At the DFT-r2SCAN level, Rb2GdF6 (space group P-62m) shows an unsigned quadrupole coupling constant (QCC) of Gd of 102 MHz and a max. NQR freq. (Gd) of 50.8 MHz.

According to DFT-r2SCAN, MgNiSi3 (space group Cmmm, No. 65) has an unsigned quadrupole coupling constant (QCC) of Ni of 10.2 MHz and a max. NQR freq. (Ni) of 5.10 MHz.

At the DFT-r2SCAN level, Co2Ni3Pd (space group R-3m, No. 166) shows an unsigned quadrupole coupling constant (QCC) of Pd of 2.43 MHz and a max. NQR freq. (Pd) of 0.730 MHz.

At the r2SCAN+rVV10 level, CsRuH2Cl8 (space group C2/m, No. 12) shows an unsigned quadrupole coupling constant (QCC) of Ru of 15.3 MHz, a max. NQR freq. (Ru) of 4.46 MHz, an electric field gradient (EFG) Vzz at hydrogen nuclei of 1.98 ×10²¹ V/m², an electric field gradient asymmetry η at the hydrogen nucleus of 0.01, an unsigned quadrupole coupling constant (QCC) of H of 0.137 MHz and a max. NQR freq. (H) of 0.103 MHz.

At the DFT-r2SCAN level, Ti4VGe3 (space group I4/mcm, No. 140) shows an unsigned quadrupole coupling constant (QCC) of V of 5.00 MHz and a max. NQR freq. (V) of 1.07 MHz.

At the DFT-r2SCAN level, LaCoAl3 (space group Pnma, No. 62) shows an unsigned quadrupole coupling constant (QCC) of Co of 19.9 MHz and a max. NQR freq. (Co) of 3.87 MHz.

According to r2SCAN+rVV10, Rb2CuAuBr6 (space group I4/mmm, No. 139) has an unsigned quadrupole coupling constant (QCC) of Cu of 25.5 MHz and a max. NQR freq. (Cu) of 12.7 MHz.

According to DFT-r2SCAN, GaTa(PO4)2(SO4) (space group Cc) has an unsigned quadrupole coupling constant (QCC) of Ta of 1147 MHz, a max. NQR freq. (Ta) of 237 MHz, an electric field gradient (EFG) Vzz at sulfur nuclei of -2.89 ×10²¹ V/m², an electric field gradient asymmetry η at the sulfur nucleus of 0.33, an unsigned quadrupole coupling constant (QCC) of S of 4.84 MHz and a max. NQR freq. (S) of 2.46 MHz.

According to r2SCAN+rVV10, Y6ZnSb2 (space group P-62m, No. 189) has an unsigned quadrupole coupling constant (QCC) of Sb of 8.47 MHz and a max. NQR freq. (Sb) of 2.54 MHz.

According to DFT-r2SCAN, VCuAu2 (space group P4/mmm, No. 123) has an unsigned quadrupole coupling constant (QCC) of Cu of 6.39 MHz and a max. NQR freq. (Cu) of 3.19 MHz.

At the r2SCAN+U level, SrTi2Nb2O6 (space group P4/mmm, No. 123) shows an unsigned quadrupole coupling constant (QCC) of Ti of 32.0 MHz, a max. NQR freq. (Ti) of 6.86 MHz, an electric field gradient (EFG) Vzz at niobium nuclei of -5.75 ×10²¹ V/m², an electric field gradient asymmetry η at the niobium nucleus of 0.38, an unsigned quadrupole coupling constant (QCC) of Nb of 44.5 MHz and a max. NQR freq. (Nb) of 7.32 MHz.

At the r2SCAN+rVV10 level, BaLaAuSe2S (space group Cmcm) shows an unsigned quadrupole coupling constant (QCC) of La of 17.1 MHz, a max. NQR freq. (La) of 3.35 MHz, an electric field gradient (EFG) Vzz at selenium nuclei of 20.4 ×10²¹ V/m², an electric field gradient asymmetry η at the selenium nucleus of 0.05, an electric field gradient (EFG) Vzz at sulfur nuclei of -7.74 ×10²¹ V/m² and an electric field gradient asymmetry η at the sulfur nucleus of 0.98.

At the DFT-r2SCAN level, BaCaCuSi3 (space group Fmmm, No. 69) shows an unsigned quadrupole coupling constant (QCC) of Ca of 0.477 MHz, a max. NQR freq. (Ca) of 0.102 MHz, an electric field gradient (EFG) Vzz at copper nuclei of 6.39 ×10²¹ V/m², an electric field gradient asymmetry η at the copper nucleus of 0.16, an unsigned quadrupole coupling constant (QCC) of Cu of 34.0 MHz and a max. NQR freq. (Cu) of 17.1 MHz.

According to DFT-r2SCAN, CaLaCu2Ge4 (space group Amm2, No. 38) has an unsigned quadrupole coupling constant (QCC) of La of 26.5 MHz and a max. NQR freq. (La) of 5.52 MHz.

According to r2SCAN+rVV10, KVOBr4 (space group C2, No. 5) has an unsigned quadrupole coupling constant (QCC) of V of 4.59 MHz, a max. NQR freq. (V) of 0.967 MHz, an electric field gradient (EFG) Vzz at oxygen nuclei of -1.42 ×10²¹ V/m², an electric field gradient asymmetry η at the oxygen nucleus of 0.37, an unsigned quadrupole coupling constant (QCC) of O of 0.882 MHz and a max. NQR freq. (O) of 0.258 MHz.

At the r2SCAN+rVV10 level, Cs2Ni2PdS4 (space group Fmmm) shows an unsigned quadrupole coupling constant (QCC) of Ni of 47.1 MHz, a max. NQR freq. (Ni) of 24.3 MHz, an electric field gradient (EFG) Vzz at sulfur nuclei of 2.28 ×10²¹ V/m², an electric field gradient asymmetry η at the sulfur nucleus of 0.98, an unsigned quadrupole coupling constant (QCC) of S of 3.83 MHz and a max. NQR freq. (S) of 2.20 MHz.

According to r2SCAN+rVV10, Rb8Au3OBr3 (space group R-3m) has an unsigned quadrupole coupling constant (QCC) of Br of 9.73 MHz and a max. NQR freq. (Br) of 4.89 MHz.

According to DFT-r2SCAN, ZrNiCu (space group I4mm, No. 107) has an unsigned quadrupole coupling constant (QCC) of Ni of 9.11 MHz, a max. NQR freq. (Ni) of 4.56 MHz, an electric field gradient (EFG) Vzz at copper nuclei of -0.89 ×10²¹ V/m², an electric field gradient asymmetry η at the copper nucleus of 0.00, an unsigned quadrupole coupling constant (QCC) of Cu of 4.74 MHz and a max. NQR freq. (Cu) of 2.37 MHz.

At the r2SCAN+rVV10 level, CsSnIBr2 (space group P4/mmm, No. 123) shows an unsigned quadrupole coupling constant (QCC) of Br of 181 MHz and a max. NQR freq. (Br) of 90.4 MHz.

At the DFT-r2SCAN level, CaMnOSe (space group Pnma, No. 62) shows an unsigned quadrupole coupling constant (QCC) of Mn of 71.7 MHz, a max. NQR freq. (Mn) of 20.9 MHz, an electric field gradient (EFG) Vzz at oxygen nuclei of 2.34 ×10²¹ V/m², an electric field gradient asymmetry η at the oxygen nucleus of 0.54, an unsigned quadrupole coupling constant (QCC) of O of 1.45 MHz and a max. NQR freq. (O) of 0.414 MHz.

At the DFT-r2SCAN level, SrYON (space group Pbcm, No. 57) shows an unsigned quadrupole coupling constant (QCC) of N of 0.429 MHz and a max. NQR freq. (N) of 0.403 MHz.

According to DFT-r2SCAN, SrPd2GeSi (space group I4mm, No. 107) has an unsigned quadrupole coupling constant (QCC) of Pd of 39.8 MHz, a max. NQR freq. (Pd) of 11.9 MHz, an electric field gradient (EFG) Vzz at germanium nuclei of 4.22 ×10²¹ V/m², an electric field gradient asymmetry η at the germanium nucleus of 0.00, an unsigned quadrupole coupling constant (QCC) of Ge of 20.0 MHz and a max. NQR freq. (Ge) of 3.34 MHz.

According to r2SCAN+rVV10, CsPdS (space group C2/m, No. 12) has an unsigned quadrupole coupling constant (QCC) of S of 21.0 MHz and a max. NQR freq. (S) of 10.5 MHz.

According to r2SCAN+rVV10, Cs3Eu4Cl12 (space group Im-3, No. 204) has an unsigned quadrupole coupling constant (QCC) of Eu of 92.3 MHz, a max. NQR freq. (Eu) of 27.7 MHz, an electric field gradient (EFG) Vzz at chlorine nuclei of 3.36 ×10²¹ V/m², an electric field gradient asymmetry η at the chlorine nucleus of 0.20, an unsigned quadrupole coupling constant (QCC) of Cl of 6.63 MHz and a max. NQR freq. (Cl) of 3.34 MHz.

According to r2SCAN+U, Mn2AsPO7 (space group Cm, No. 8) has an unsigned quadrupole coupling constant (QCC) of As of 135 MHz, a max. NQR freq. (As) of 67.5 MHz, an electric field gradient (EFG) Vzz at phosphorus nuclei of 5.47 ×10²¹ V/m² and an electric field gradient asymmetry η at the phosphorus nucleus of 0.03.

According to r2SCAN+U, Li6CoOF6 (space group C2/m, No. 12) has an unsigned quadrupole coupling constant (QCC) of O of 3.70 MHz and a max. NQR freq. (O) of 1.11 MHz.

According to DFT-r2SCAN, Hf3CuBi (space group C2/m, No. 12) has an unsigned quadrupole coupling constant (QCC) of Bi of 178 MHz and a max. NQR freq. (Bi) of 28.9 MHz.

According to DFT-r2SCAN, ScRuSn4 (space group I4/mcm) has an unsigned quadrupole coupling constant (QCC) of Ru of 18.1 MHz, a max. NQR freq. (Ru) of 5.43 MHz, an electric field gradient (EFG) Vzz at tin nuclei of -10.9 ×10²¹ V/m² and an electric field gradient asymmetry η at the tin nucleus of 0.25.

According to r2SCAN+U+rVV10, KAgMoCl6 (space group P-31c, No. 163) has an unsigned quadrupole coupling constant (QCC) of Cl of 21.6 MHz and a max. NQR freq. (Cl) of 11.5 MHz.

At the DFT-r2SCAN level, BaNiIn (space group C2/m, No. 12) shows an unsigned quadrupole coupling constant (QCC) of Ni of 10.9 MHz, a max. NQR freq. (Ni) of 5.45 MHz, an electric field gradient (EFG) Vzz at indium nuclei of 12.2 ×10²¹ V/m², an electric field gradient asymmetry η at the indium nucleus of 0.01, an unsigned quadrupole coupling constant (QCC) of In of 227 MHz and a max. NQR freq. (In) of 37.8 MHz.

At the DFT-r2SCAN level, BaLa2ScO5 (space group Immm, No. 71) shows an unsigned quadrupole coupling constant (QCC) of La of 62.5 MHz, a max. NQR freq. (La) of 12.9 MHz, an electric field gradient (EFG) Vzz at scandium nuclei of -4.44 ×10²¹ V/m², an electric field gradient asymmetry η at the scandium nucleus of 0.71, an unsigned quadrupole coupling constant (QCC) of Sc of 23.6 MHz and a max. NQR freq. (Sc) of 4.79 MHz.

At the DFT-r2SCAN level, Y4Sn2Sb (space group I-42d, No. 122) shows an unsigned quadrupole coupling constant (QCC) of Sb of 125 MHz and a max. NQR freq. (Sb) of 37.5 MHz.